CdGa2HfO6(11-20) in P-3m1, 5.1 Å film
functional: DFT (r2SCAN)
calculated bandgap: 2.5 eV